Calculated properties

RbAuSe in #63 | r2SCAN | heat of formation -0.86 eV per atom
T12-Si | r2SCAN | heat of formation 0.06 eV per atom
SnGeS2 in Pmc21 | r2SCAN | heat of formation -0.36 eV per atom
HgSnF<sub>8</sub> in #65 | optB86b-vdW | heat of formation -1.71 eV per atom
MnCoIrGe in #129 | r2SCAN | heat of formation -0.34 eV per atom
MnCoAs in #62 | PBE | heat of formation -0.24 eV per atom
scheelite-type SrWO<sub>4</sub> | r2SCAN+rVV10 | heat of formation -2.92 eV per atom [experiment: formation enthalpy = -1621.3 kJ/mol (298 K)]
BaTiWN<sub>4</sub> in #82 | HSE06 | heat of formation -0.99 eV per atom
Na<sub>2</sub>PdGe in #194 | r2SCAN | heat of formation -0.23 eV per atom
NaZnH<sub>3</sub> in #57 | r2SCAN | heat of formation -0.14 eV per atom
Sr<sub>2</sub>Fe<sub>3</sub>O<sub>6</sub>Te in #139 | r2SCAN | heat of formation -2.04 eV per atom
Hf3Ni2Os3B2 in Pmc21 | r2SCAN | heat of formation -0.65 eV per atom
NiGa3 in Cmmm | r2SCAN | heat of formation -0.23 eV per atom
LiIrB in #62 | r2SCAN | heat of formation -0.42 eV per atom
Au₅Ag₂K₂Rb in Cmmm | r2SCAN | heat of formation -0.24 eV per atom
HgF2 in P-62m | r2SCAN+rVV10 | heat of formation -1.66 eV per atom [experiment: HgF2 (Fm-3m): formation enthalpy = -405 kJ/mol (298 K)]
AlF3 in Cmmm | r2SCAN | heat of formation -3.85 eV per atom [experiment: AlF3 (R-3c): formation enthalpy = -1504 kJ/mol (298 K)]
EuGaSi in #194 | r2SCAN | heat of formation -0.64 eV per atom
WO<sub>3</sub> in #146 | r2SCAN+D4 | heat of formation -2.33 eV per atom [experiment: WO3 (monoclinic, P21/c): formation enthalpy = -842.7 kJ/mol, or -2.184 eV/atom (298 K)]
LiTcIr<sub>2</sub> in #187 | r2SCAN | heat of formation -0.19 eV per atom
SiO<sub>2</sub> in #12, spin-unpolarized | r2SCAN+rVV10 | heat of formation -3.02 eV per atom [experiment: SiO2 (alpha quartz, P3121): formation enthalpy = -910.94 kJ/mol]
AlCrVO<sub>7</sub> in #1 | r2SCAN+U | heat of formation -2.24 eV per atom
Rb<sub>2</sub>VMoF<sub>6</sub> in #225 | PBE | heat of formation -2.22 eV per atom
RaThBr<sub>6</sub> in #15 | r2SCAN+rVV10 | heat of formation -2.13 eV per atom